Within PBEsol, a (110) thin film of AuCu2Zn (~9 Å slab cut parallel to {101} of the tetragonal parent structure, with Hg occupying the outermost Au sites) (remark: doubtful) is found to have an average DOS within approximately ±0.2 eV of the Fermi level of 0.309 states/eV per atom.
CsAgTeS3 (P21/c, no. 14) was studied in PBEsol (remark: doubtful), where its hole effective mass mh* harmonically averaged over directions equals 0.935 m_0.